Computed values

Sc4CuC2Sb (P-6m2) was studied in r2SCAN meta-GGA, where its lattice constant a equals 3.401 Å and its cell parameter along the c axis equals 13.48 Å.

Within r2SCAN meta-GGA, a neutral Al vacancy (site 1 of 2) in Co2NiCuAl4 (Amm2) (32-atom cell, from the pure elements) is found to have an E_f of 1.6 eV.